DFT results

PET-OMat-S (machine-learned potential) run on Pt2NiCu5 in Pbam, #55, neutral Cu-site vacancy (V(Cu)) (site 2 of 3), 32-atom supercell, elemental reference states finished: formation energy = 1.3 eV
DFT (r2SCAN) run on MgPSe3, Si substituting for P in a sheet, 7.14% Si finished: work function = 6.4 eV
r²SCAN+rVV10 run on VMn3Te8 in R-3m finished: volume = 27 Å³/atom
DFT (LDA) run on Cu2AlGaBr8 in C2, #5 finished: volume = 26 Å³/atom
r²SCAN+D3(BJ) run on ScAgTe2 in P-42_1m, #113 finished: formation energy = -0.9 eV/atom
DFT (r2SCAN) run on Pt7Cu in Fm-3m, Ti substituting for Pt (next to 2 Cu and 10 Pt), 1 in 28 finished: substitution energy = -3.5 eV
DFT (PBEsol) run on Pt5Cu3 in P1, #1, neutral Pt on the Cu site (Pt(Cu)) (site 1 of 3), copper-rich, 24 atoms/cell finished: formation energy = 0.4 eV
rVV10 run on RhAg8 in I4/mmm, #139 (remark: doubtful: it includes the strain energy of another functional's geometry) finished: formation energy = 0.1 eV/atom
DFT (r2SCAN) run on corundum-type titanium sesquioxide, (11-20) surface plane, 10.1 Å slab finished: surface energy = 1.4 J/m2
sX-LDA run on ZnGaAsS in R3m, #160, (11-20) surface plane, 17.6 Å slab finished: computed smallest direct gap = 1.849 eV
r²SCAN+D3(BJ)-ATM+SOC run on Ag2Cu in P4/mmm, #123, neutral N interstitial (N(i)), supercell size: 24 atoms finished: density of states within about 0.4 eV of the Fermi level = 0.298 states/eV per atom
DFT (r2SCAN) run on CoNiCu2 in R3m, (11-20) surface, 5.0 Å film finished: work function = 4.4 eV
DFT (PBEsol) run on BaGdO2 in R-3m, #166, (11-20) surface plane, 5.3 Å slab finished: magnetic moment = 1.9 μB/atom
EV93 run on Zr2Ni2Ag in P4/mbm finished: density of states within about 0.2 eV of the Fermi level = 0.796 states/eV per atom
DFT (PBEsol) run on PbClBr in Pnma, #62, (110) surface plane, 5.9 Å slab finished: computed smallest direct gap = 3.351 eV
DFT (PBEsol) run on CoNi2Pt2Pd in I-4m2, #119 finished: volume = 13 Å³/atom
PET-OMat-S (machine-learned potential) run on K2Al2Se3S in P1, #1 finished: shear modulus (Hill average) = 7.52 GPa, Young's modulus (Hill average) = 19.11 GPa, highest zone-centre vibration of the computed cell = 461.0 cm⁻¹, energy of mixing from KAlS2 and KAlSe2 in the C2/c structure = 1.383 meV/atom, Poisson's ratio (Hill average) = 0.270, longitudinal speed of sound in a polycrystal = 2.967 km/s
DFT (r2SCAN) run on BaSrW2O8 in I-4m2, #119 finished: formation energy = -2.8 eV/atom
hybrid DFT (HSE06) run on MgZn2F6 in P-31m, #162, (10-10) surface plane, 13.3 Å slab finished: ionization potential = 9.3 eV
DFT (r2SCAN) run on Nb5Mo3 in P4/mmm, #123, (110) surface plane, 11.3 Å slab finished: mean distance to the nearest neighbour = 2.715 Å, distance between the film's outermost nuclei = 9.052 Å, shortest distance between two atoms = 2.688 Å
DFT (LDA) run on Al2PAs in P1, #1, neutral H interstitial (H(i)), supercell size: 32 atoms (remark: doubtful) finished: net spin moment of the cell = 0.136 μB, largest spin moment on one atom = 0.009 μB
vdW-DF3-opt1 run on YPt2Pd3 in R-3m, #166 (remark: doubtful: it includes the strain energy of another functional's geometry) finished: formation energy = -0.6 eV/atom
mBEEF run on SbSe2, Bi substituting for Se (3-fold site) in a sheet, 1 in 48 (remark: doubtful) finished: electron affinity = 5.1 eV
DFT (LDA) run on ScPtGe in Pnma, #62, (001) surface plane, 14.8 Å slab (remark: doubtful) finished: density of states within about 0.2 eV of the Fermi level = 0.512 states/eV per atom